Calculated properties

According to RPBE-D3//r2SCAN+rVV10, PH3 adsorbed on the clean GaN(10-10) surface (adsorbed without dissociation, 1.01/nm²) (remark: not checked against measurements) has an adsorption energy (negative if bound) of -0.91 eV. At the RPBE level, the W adatom on Si-terminated W5Si3-type W5Si3(101) (most stable of the surface-atom displacements tried in the original surface cell) (remark: the same calculation in r2SCAN missed its lab check on pure metals' adatoms; its lowest form is W on Si's site plus Si adatom; a lower path may exist; uses lower magnetic states in which it wasn't relaxed) shows a migration barrier counted from the lowest metastable state on its path (across [-1-11]) of 1.80 eV. At the r2SCAN+rVV10 level, the reaction Ni* + 2 Cl* + CH4(g) → Ni vacancy + NiCl(CH3)(g) + HCl(g) at a top Ni atom (originally bonded to 5 Cl) on (10-14) NiCl2 surface (1.44 nm² supercell) (remark: this method missed its lab check on which materials etch) shows an overall reaction energy per atom removed of 5.29 eV. At the r2SCAN+rVV10 level, wurtzite ZnO with 4.17% Li and 4.17% Al on the cation sublattice (cell and ions relaxed to zero stress, one Zn44Li2Al2O48 SQS cell, single ferroelectric domain) shows a clamped-ion piezoelectric constant e33 of -0.65 C/m², an internal-strain part of the piezoelectric constant e33 of 1.95 C/m² and a clamped-ion elastic constant C33 of 314 GPa. According to HSE06, Mo incorporated on the In sublattice (MoIn) in zincblende InSb (space group F-43m, no. 216) (chemical potentials referenced to the elemental phases) (remark: an unsure finite-size correction; a hybrid suits this metal reservoir poorly; not checked against measurements) has a formation energy with Fermi level in mid gap of 2.70 eV, a most stable charge with Fermi level in mid gap of 1 e, a formation energy with Fermi level at valence band top (charge +1) of 2.52 eV and a formation energy with Fermi level at valence band top (charge 0) of 2.85 eV. At the r²SCAN level, an interstitial Au atom (Au_i) in alpha-quartz SiO2 (in the q = +1 charge state) (remark: such values missed their lab check; the frozen core may make Si's shifts 10 to 20% too large) shows an initial-state Si 2p binding-energy shift from the perfect crystal (mean over 2 atoms 2.9 Å from the defect's centre, the lower in value of 2 sorts there) of 1.28 eV, an initial-state Si 2p binding-energy shift from the perfect crystal (mean over 2 atoms 2.9 Å from the defect's centre, the higher in value of 2 sorts there) of 1.39 eV and an initial-state Si 2p binding-energy shift from the perfect crystal (mean over 2 atoms 3.3 Å from the defect's centre) of 0.91 eV. According to harmonic transition-state theory on rev-vdW-DF2, the reaction Al(EtCp)I2* → AlI2* + (EtCp)* on Al/Co-terminated CoAl(110) (remark: this method missed its lab check on barriers; a bond is so stretched that an adsorbate may be little more than its pieces; the program warned about an electronic state; the barrier may be far too high, as the path may not begin at the reactant's lowest pose) has a log10 of the forward rate constant in s⁻¹ (200 °C) of -0.4, a log10 of the forward rate constant in s⁻¹ (300 °C) of 2.1, a log10 of the forward rate constant in s⁻¹ (400 °C) of 3.9 and a log10 of the backward rate constant in s⁻¹ (300 °C, per site at unit coverages) of 2.5. At the detailed balance with unit sticking on r2SCAN+rVV10//rev-vdW-DF2 level, CH3CHNCH3 adsorbed at the Si-terminated (011) face of MnP-structured RhSi, with axes b < a < c (remark: the same calculation in rev-vdW-DF2 missed its lab check on binding energies) shows a log10 of the desorption rate constant in s⁻¹ (200 °C) of -0.9, a log10 of the desorption rate constant in s⁻¹ (300 °C) of 2.2 and a log10 of the desorption rate constant in s⁻¹ (400 °C) of 4.3. According to harmonic transition-state theory on RPBE//rev-vdW-DF2, MoO2I2* → MoO2I* + I* on the Si-terminated tetragonal MoSi2(112) surface (remark: the barrier may be too low, as DFT didn't follow the whole path) has a log10 of the reaction probability per collision from the gas (300 °C) of 0.0. According to HSE06, a substitutional fluorine impurity (F_O) in low-density (4.75 g cm⁻³) amorphous InGaZnO4 (remark: a learned potential made the glass; not checked against measurements; the sites that gave a value needn't be typical) has a standard deviation over sites of the reaction energy of filling the O vacancy (from ½F2, charge +2 when empty and +1 when filled, Fermi level at the conduction band minimum) of 0.47 eV. At the rev-vdW-DF2 level, the elementary step TaBr5* + SiI3* → TaBr4* + SiBrI3* on Si-terminated TaSi2(10-12) (remark: this method puts whole depositions too far uphill) shows a reaction energy (each species adsorbed separately) of 0.69 eV. At the HSE06 level, an interstitial N atom (N_i) in zincblende Ge0.5Si0.5 (chemical potentials referenced to the elemental phases) (remark: a lower state may be missing; not checked against measurements) shows a formation energy with Fermi level in mid gap of 2.00 eV, a most stable charge with Fermi level in mid gap of 0.00 e, a formation energy with Fermi level at valence band top (charge +1) of 1.64 eV, a formation energy with Fermi level at valence band top (charge 0) of 2.00 eV and a formation energy with Fermi level at valence band top (charge -1) of 2.62 eV. At the r2SCAN with a full core hole level, an O atom (neighbours Ga at 1.83 Å (which has 4 O), In at 2.12 Å (5 O), In at 2.14 Å (6 O); 3.62 Å from the defect) at an O vacancy (charge 0; the missing O was bonded to 2 In and 1 Ga; nearest metals Ga at 1.6 Å, In at 2.0 Å, In at 2.6 Å, In at 2.9 Å and In at 3.7 Å) in amorphous In-Ga mixed oxide with a molar In-to-Ga ratio of 3:1 (convolved with a 1 eV broadening function, energies calibrated on the observed peak of ZnO) (remark: not checked against measurements; a learned potential made the glass) shows a peak cross-section of the O K-edge absorption (1st of 2 peaks) of 1.16 Mb and a peak cross-section of the O K-edge absorption (2nd of 2 peaks) of 0.84 Mb. At the scalar-relativistic r2SCAN level, the H + Cs system (two neutral atoms in free space) (lowest electronic state found, positive when Cs carries the partial positive charge) shows a dipole moment (0.6 Å apart) of 3.87 D, a dipole moment (0.7 Å apart) of 3.97 D, a dipole moment (0.8 Å apart) of 2.39 D, a dipole moment (0.9 Å apart) of 0.54 D, a dipole moment (1 Å apart) of 0.98 D and a dipole moment (1.1 Å apart) of 1.26 D. According to ωB97M-V//ωB97X-D3(BJ), the protonolysis reaction Ga(C2H5)3(g) + HCl(g) → Ga(C2H5)2Cl(g) + C2H6(g) has a reaction enthalpy at 298 K of -159.5 kJ/mol, a Gibbs energy of reaction at 100 °C and 1 bar of -161.7 kJ/mol, a Gibbs energy of reaction at 200 °C and 1 bar of -162.6 kJ/mol, a Gibbs energy of reaction at 300 °C and 1 bar of -163.3 kJ/mol and a Gibbs energy of reaction at 400 °C and 1 bar of -164.0 kJ/mol. According to r²SCAN, an O atom (neighbours In at 2.09 Å (which has 5 O), In at 2.17 Å (6 O), In at 2.22 Å (5 O); 3.27 Å from the defect) at an O vacancy (charge +1; the missing O was bonded to 3 In; nearest metals In at 2.3 Å, In at 2.4 Å, In at 2.8 Å, In at 3.0 Å and In at 3.2 Å) in amorphous In-Zn mixed oxide with a molar In-to-Zn ratio of 5:1 (remark: a learned potential made the glass; it may ionize in a larger cell; this form is never the stable one in HSE06) has a net s spin on the atom (in its PAW sphere) of 0.006 electrons and a net p spin on the atom (in its PAW sphere) of 0.047 electrons. According to ωB97M-V without VV10//ωB97X-D3(BJ), gaseous CF3CO (name: trifluoroacetyl radical) (remark: not checked against measurements) has a mean static electronic polarizability of 4.64 Å³. According to detailed balance with unit sticking on optB88-vdW//rev-vdW-DF2, C2H6 on Al-terminated θ-CuAl2(001) (remark: the same calculation in rev-vdW-DF2 missed its lab check on binding energies) has a log10 of the desorption rate constant in s⁻¹ (200 °C) of 11.3, a log10 of the desorption rate constant in s⁻¹ (300 °C) of 11.6 and a log10 of the desorption rate constant in s⁻¹ (400 °C) of 11.8. At the B2GP-PLYP-D3(BJ)//ωB97X-D3(BJ) level, gaseous SiCl2(NCMe) (name: (acetonitrile)dichlorosilicon) (remark: not checked against measurements) shows a vertical ionization energy of 8.21 eV, an adiabatic ionization energy of 7.32 eV, an adiabatic electron affinity (the anion is in loosely held pieces) of 1.23 eV and an anion vertical detachment energy (the anion is in loosely held pieces) of 1.89 eV. According to CCSD(T)//ωB97X-D3(BJ), the gas-phase dissociative electron attachment e⁻ + InMe(AsH3) → InMe⁻ + AsH3 (remark: not checked against measurements) has a thermochemical threshold energy at 0 K of -0.05 eV. According to ωB97X-D3(BJ), gaseous Nb(O)Me2⁺ (singlet, cation of: dimethyloxoniobium) has a Nb-O distance of 1.651 Å, a Nb-C distance (center to ligand) of 2.087 Å, a C-Nb-C angle of 107 degrees and a C-Nb-O angle of 102 degrees. At the LAK on r2SCAN geometries level, a Zn atom (bonded to 4 O; 3.94 Å from the defect) at interstitial H (charge -1; as a hydroxyl; nearest metals Zn at 2.5 Å, Zn at 2.6 Å, In at 2.7 Å, In at 2.8 Å and Zn at 2.9 Å) in amorphous 1:1:4 indium-gallium-zinc oxide (remark: such values missed their lab check; a learned potential made the glass; it may ionize in a larger cell; metals trap two of the electrons, and in HSE06 such forms are almost never as stable as charge +1) shows a quadrupole coupling C_Q of ⁶⁷Zn of -24.6 MHz. At the r²SCAN level, Ni incorporated on the Al sublattice (NiAl) in wurtzite AlN (net spin moment: 2 μB for charge -1, 1 μB for charge -2) (remark: such values missed their lab check) shows a relaxation energy (charge -1, from the geometry of charge -2) of 0.88 eV, a Huang Rhys factor (charge -1, from the geometry of charge -2) of 21, an effective phonon energy (charge -1, along the -1/-2 configuration coordinate) of 35 meV, a relaxation energy (charge -2, from the geometry of charge -1) of 0.60 eV, a Huang Rhys factor (charge -2, from the geometry of charge -1) of 16 and an effective phonon energy (charge -2, along the -1/-2 configuration coordinate) of 28 meV. According to LAK + Landauer transport, P at the Σ19 (116)[1-10] symmetric tilt grain boundary in bcc Mo (substituting for Mo, 1.63 solute atoms per nm²) (remark: the same calculation in r2SCAN missed its lab check on pure metals' clean boundaries; may not be converged) has a specific resistance added to the clean boundary's of 0.050 fΩ m², a specific resistance of 0.947 fΩ m², a mean electron reflection probability of 53.0 % and a Landauer conductance per area of 0.5596 ×10¹⁵ S/m².